beta-gallium sesquioxide, Ga-site Re (ReGa), charge +1, spin 3/2, on the Ga site with 6 O at a mean 2.00 Å, about Cs symmetry, nucleus: Ga with 6 O at 1.91 to 2.14 Å, 3.15 Å from the atom with the most spin, mean of 2 alike by DD-PBE0 on HSE06 geometries -> quadrupole coupling eQVzz/h of ⁶⁹Ga 12.0 MHz, net spin on the atom (in its Voronoi cell) 0.007 electrons
wurtzite GaN (P63mc), Mn on Ga's site next to interstitial Li, charge +1, spin 2, about C1 symmetry, nucleus: Ga with 4 N at 1.94 to 1.96 Å, 3.14 Å from the atom with the most spin by r2SCAN on HSE06 geometries -> quadrupole coupling eQVzz/h of ⁶⁹Ga 6.90 MHz, net spin on the atom (in its Voronoi cell) 0.009 electrons